Calculated properties

crystal	space group	system	method	result
FeCo4Sn5	P4/mmm	at the lattice parameters of FeCo4Al5	PBEsol+DMFT	largest long-lived d-shell local moment in the paramagnetic state 0.287 Bohr magnetons; largest unscreened (instantaneous) d-shell local moment 1.543 Bohr magnetons; quasiparticle mass enhancement 1.329
BaCoRh4P2	Immm	-	PBEsol+DMFT	largest long-lived d-shell local moment in the paramagnetic state 0.497 Bohr magnetons; largest unscreened (instantaneous) d-shell local moment 1.463 Bohr magnetons; quasiparticle mass enhancement 1.396
Sr2HfNbO6	P4/mmm	-	PBEsol+DMFT	largest long-lived d-shell local moment in the paramagnetic state 0.370 Bohr magnetons; largest unscreened (instantaneous) d-shell local moment 1.495 Bohr magnetons; quasiparticle mass enhancement 1.392
MoPt4Se10	C2/m	-	PBEsol+DMFT	largest long-lived d-shell local moment in the paramagnetic state 1.949 Bohr magnetons; largest unscreened (instantaneous) d-shell local moment 2.494 Bohr magnetons
Rb2PdO2	Immm	-	PBEsol+DMFT	largest long-lived d-shell local moment in the paramagnetic state 0.013 Bohr magnetons; largest unscreened (instantaneous) d-shell local moment 0.833 Bohr magnetons
Co5CuTi6	Cmmm	-	PBEsol+DMFT	largest long-lived d-shell local moment in the paramagnetic state 0.412 Bohr magnetons; largest unscreened (instantaneous) d-shell local moment 1.636 Bohr magnetons; quasiparticle mass enhancement 1.502
Ni3Zn	I4/mmm	-	PBEsol+DMFT	largest long-lived d-shell local moment in the paramagnetic state 0.252 Bohr magnetons; largest unscreened (instantaneous) d-shell local moment 0.997 Bohr magnetons; quasiparticle mass enhancement 1.951
cubic BaNbO3	-	+1% biaxial strain parallel to (111), zero out-of-plane strain	PBEsol+DMFT	largest long-lived d-shell local moment in the paramagnetic state 0.216 Bohr magnetons; largest unscreened (instantaneous) d-shell local moment 1.491 Bohr magnetons; quasiparticle mass enhancement 1.256
MgNbRuAl	F-43m	-	PBEsol+DMFT	largest long-lived d-shell local moment in the paramagnetic state 0.024 Bohr magnetons; largest unscreened (instantaneous) d-shell local moment 1.740 Bohr magnetons
NiGe	P63/mmc	-	PBEsol+DMFT	largest long-lived d-shell local moment in the paramagnetic state 0.046 Bohr magnetons; largest unscreened (instantaneous) d-shell local moment 0.994 Bohr magnetons; quasiparticle mass enhancement 1.183
ZnRhF6	P-3	-	PBEsol+DMFT	largest long-lived d-shell local moment in the paramagnetic state 0.042 Bohr magnetons; largest unscreened (instantaneous) d-shell local moment 0.941 Bohr magnetons; quasiparticle mass enhancement 1.002
HfV2SiC4	P3m1	at 8 GPa	PBEsol+DMFT	largest long-lived d-shell local moment in the paramagnetic state 0.297 Bohr magnetons; largest unscreened (instantaneous) d-shell local moment 1.726 Bohr magnetons; quasiparticle mass enhancement 1.219
Sr2YRuO6	P4/mmm	-	PBEsol+DMFT	largest long-lived d-shell local moment in the paramagnetic state 2.335 Bohr magnetons; largest unscreened (instantaneous) d-shell local moment 2.663 Bohr magnetons
Ni3Pd3InSn	Pm	-1% biaxial strain in the (010) plane	PBEsol+DMFT	largest long-lived d-shell local moment in the paramagnetic state 0.253 Bohr magnetons; largest unscreened (instantaneous) d-shell local moment 1.003 Bohr magnetons; quasiparticle mass enhancement 1.799
RhAgCu5Al	Pmm2	+3.38% shear strain between [010] and [001]	PBEsol+DMFT	largest long-lived d-shell local moment in the paramagnetic state 0.098 Bohr magnetons; largest unscreened (instantaneous) d-shell local moment 1.117 Bohr magnetons; quasiparticle mass enhancement 1.087
TiZrVTe6	Cm	+1.6% biaxial strain parallel to (001)	PBEsol+DMFT	largest long-lived d-shell local moment in the paramagnetic state 1.851 Bohr magnetons; largest unscreened (instantaneous) d-shell local moment 2.442 Bohr magnetons; quasiparticle mass enhancement 2.537
Fe7Ge	I4/mmm	-	PBEsol+DMFT	largest long-lived d-shell local moment in the paramagnetic state 2.368 Bohr magnetons; largest unscreened (instantaneous) d-shell local moment 2.632 Bohr magnetons
LaFeCN	P4/nmm	at 10 GPa	PBEsol+DMFT	largest long-lived d-shell local moment in the paramagnetic state 0.235 Bohr magnetons; largest unscreened (instantaneous) d-shell local moment 1.732 Bohr magnetons; quasiparticle mass enhancement 1.387
LaCo2As2	I4/mmm	-	PBEsol+DMFT	largest long-lived d-shell local moment in the paramagnetic state 0.487 Bohr magnetons; largest unscreened (instantaneous) d-shell local moment 1.433 Bohr magnetons; quasiparticle mass enhancement 1.879
Cu2STe	I-42d	-	PBEsol+DMFT	largest long-lived d-shell local moment in the paramagnetic state 0.007 Bohr magnetons; largest unscreened (instantaneous) d-shell local moment 0.322 Bohr magnetons; quasiparticle mass enhancement 1.002
MoZn2	Cmcm	-	PBEsol+DMFT	largest long-lived d-shell local moment in the paramagnetic state 0.132 Bohr magnetons; largest unscreened (instantaneous) d-shell local moment 1.767 Bohr magnetons; quasiparticle mass enhancement 1.131
VNi5Cu2	I4/mmm	-	PBEsol+DMFT	largest long-lived d-shell local moment in the paramagnetic state 0.210 Bohr magnetons; largest unscreened (instantaneous) d-shell local moment 1.890 Bohr magnetons; quasiparticle mass enhancement 1.397
V3Se2Te4	P-6m2	-	PBEsol+DMFT	largest long-lived d-shell local moment in the paramagnetic state 0.787 Bohr magnetons; largest unscreened (instantaneous) d-shell local moment 1.990 Bohr magnetons; quasiparticle mass enhancement 1.783
ScV2	P6/mmm	+3% biaxial strain parallel to (0001)	PBEsol+DMFT	largest long-lived d-shell local moment in the paramagnetic state 0.407 Bohr magnetons; largest unscreened (instantaneous) d-shell local moment 2.030 Bohr magnetons; quasiparticle mass enhancement 1.386
SrNb2Se6	P-31m	-	PBEsol+DMFT	largest long-lived d-shell local moment in the paramagnetic state 0.000 Bohr magnetons; largest unscreened (instantaneous) d-shell local moment 1.635 Bohr magnetons
Pd2AuIn	P4/mmm	-	PBEsol+DMFT	largest long-lived d-shell local moment in the paramagnetic state 0.003 Bohr magnetons; largest unscreened (instantaneous) d-shell local moment 0.666 Bohr magnetons; quasiparticle mass enhancement 1.015
Mn3NbZn8	P3m1	at 5 GPa	PBEsol+DMFT	largest long-lived d-shell local moment in the paramagnetic state 3.500 Bohr magnetons; largest unscreened (instantaneous) d-shell local moment 3.623 Bohr magnetons
MoCo5	Cmmm	-	PBEsol+DMFT	largest long-lived d-shell local moment in the paramagnetic state 0.437 Bohr magnetons; largest unscreened (instantaneous) d-shell local moment 1.761 Bohr magnetons; quasiparticle mass enhancement 1.698
D022 VAl3	-	-	PBEsol+DMFT	largest long-lived d-shell local moment in the paramagnetic state 0.163 Bohr magnetons; largest unscreened (instantaneous) d-shell local moment 1.846 Bohr magnetons; quasiparticle mass enhancement 1.255
CsTlRuBr6	F-43m	-	PBEsol+DMFT	largest long-lived d-shell local moment in the paramagnetic state 1.747 Bohr magnetons; largest unscreened (instantaneous) d-shell local moment 2.144 Bohr magnetons
HfMnPtRh	F-43m	-	PBEsol+DMFT	largest long-lived d-shell local moment in the paramagnetic state 3.906 Bohr magnetons; largest unscreened (instantaneous) d-shell local moment 4.002 Bohr magnetons
CoNi4	Immm	at the lattice parameters of RuNi4	PBEsol+DMFT	largest long-lived d-shell local moment in the paramagnetic state 1.409 Bohr magnetons; largest unscreened (instantaneous) d-shell local moment 1.812 Bohr magnetons; quasiparticle mass enhancement 2.927